Simulation summary

At the r²SCAN level, the point defect Va_C (q = 0) in Hf3ZrC2N2 (C2/m, no. 12) (32 atoms/cell) shows a density of states within about 0.4 eV of the Fermi level of 0.236 states/eV per atom.